{"compound": "trigonal Pb3HgBr6", "space_group": "P-3m1, #164", "method": "DFT-HSE06", "theoretical least direct gap [eV]": 1.21}
{"compound": "chalcopyrite LiGaTe2", "method": "HSE06 with spin-orbit coupling", "theoretical band gap [eV]": 2.28, "measured": "band gap 2.31 eV (chalcopyrite)"}
{"compound": "hexagonal Ca4La3Au3", "space_group": "P6_3mc, #186", "method": "DFT-r2SCAN", "density [g/cm³]": 5.99, "energy above competing phases [meV/atom]": 43, "cohesive energy [eV/atom]": 3.58, "states at Fermi level [per eV per atom]": 1.41}
{"compound": "cubic K3InBr3Cl", "space_group": "Pm-3m, #221", "method": "DFT-PBEsol", "change of the gap with temperature near 300 K at a fixed lattice [meV/K]": -1.588, "electronic permittivity in PBEsol": 3.8, "mean energy of the polar phonons in PBEsol [meV]": 12}
{"compound": "Zr2SbSe5I", "space_group": "C2/m", "method": "r2SCAN+rVV10", "magnetic moment [μB per atom]": 0.00}
{"compound": "Cs6PtBi", "space_group": "Fm-3m", "method": "DFT-r2SCAN", "volume [Å³ per atom]": 94.2}
{"compound": "hexagonal KCuHf(CN2)3", "space_group": "P6_3, #173", "method": "r2SCAN, on the structure from r2SCANh", "electronic permittivity in r2SCAN": 4.63}
{"compound": "rhombohedral KCu3PtO6", "space_group": "R-3m, #166", "method": "DFT-r2SCAN", "remark": "the magnetic order is undecided", "largest atomic moment [μB]": 0.43, "magnetisation [T]": 0.12, "size of the spin polarisation at Fermi level [%]": 100, "lead of parallel spins over the best other order [meV per magnetic atom]": 0.0}
{"compound": "orthorhombic W3Se2S4", "space_group": "Cmcm, #63", "method": "r2SCAN+rVV10", "magnetic moment [μB per atom]": 0.00}
{"compound": "trigonal Ti3Co4SnSi2", "space_group": "P3m1, #156", "method": "DFT-r2SCAN", "volume [Å³ per atom]": 13.8}
{"compound": "half-Heusler MgCuBi", "method": "DFT-PBE", "volume [Å³ per atom]": 22.2}
{"compound": "trigonal SrAs2O6", "space_group": "P-31m, #162", "method": "G0W0 with the Bethe-Salpeter equation (from r2SCAN)", "energy of the lowest direct exciton by G0W0 and the Bethe-Salpeter equation [eV]": 6.01, "theoretical binding energy of the exciton that the optical gap counts [eV]": 0.85}